DFT results

We ran r²SCAN on ScTiPt2 in Pmma and found that its states at the Fermi level is 0.58 per eV per atom.
When rutile-type calcium dibromide is calculated with r2SCAN+rVV10, the distance to the next valence band is 0.25 eV.